Calculations on W3Cr3B2C (space group P-62m, no. 189) with GGA-PBE yield a modulus of rigidity (G) of 197 GPa and a Young's modulus of 493 GPa.
Calculations on MgCdFe2S5 (space group P3m1, no. 156) with r²SCAN yield a ΔE_f of -0.77 eV/atom.
Calculations on CNSeI (space group Pnma, no. 62) with r2SCAN+D4 yield a net magnetic moment μ of 0.00 μ_B/atom.
Calculations on Ba3MgS4 (space group I-43m) with GGA-PBE yield a net magnetic moment μ of 0.00 μ_B/atom.
With r²SCAN, we obtain for CuMo2O7 (space group P2_1, no. 4) a V/N of 11.3 Å³ per atom.
Calculations on BaRuPF (space group P4/nmm) with GGA-PBE yield a net magnetic moment μ of 0.00 μ_B/atom.
Calculations on SrNpF6 (space group P2_1/m, no. 11) with r²SCAN yield a calculated energy gap of 1.54 eV.
With r2SCAN+U, we obtain for Fe3F8·2H2O (space group C2/m, no. 12) (remark: the magnetic order is undecided) a maximum atomic magnetic moment μ_max of 4.07 Bohr magnetons, a μ_0M of 0.25 T and an energy of the lowest non-ferromagnetic order relative to the ferromagnetic state of -76 meV per magnetic atom.
Calculations on FeNbMo2Se8 (space group Pmm2, no. 25) with r2SCAN+rVV10 yield a V/N of 20.7 Å³ per atom.
Calculations on CsCuHgS2 (space group Cmme) with r2SCAN+rVV10 yield a ΔE_f of -0.65 eV/atom.
Calculations on Nb6SiB (space group Amm2, no. 38) with r²SCAN yield a ΔE_f of -0.35 eV/atom.
Calculations on Cs6TeI2 (space group Fm-3m, no. 225) with GGA-PBE yield a V/N of 79.0 Å³ per atom.
Calculations on CsAs3O4Cl2 (space group P1, no. 1) with r2SCANh yield a ΔE_f of -1.40 eV/atom.
With GGA-PBE, we obtain for La3Ti2N6 (space group I4/mmm, no. 139) a density ρ of 6.15 g/cc, a formation energy ΔE_cp relative to the most competing phases of -61 meV per atom, a cohesive energy of 6.38 eV/atom and a DOS at the Fermi level of 0.27 per eV per atom.
With r²SCAN, we obtain for hexagonal GaP a net magnetic moment μ of 0.00 μ_B/atom.
With r2SCAN+U, we obtain for Cr5V3O16 (space group P1) a maximum atomic magnetic moment μ_max of 2.26 Bohr magnetons, a μ_0M of 0.65 T, a magnitude of the spin polarisation P at the Fermi energy of 100 % and an energy of the lowest non-ferromagnetic order relative to the ferromagnetic state of 10 meV per magnetic atom.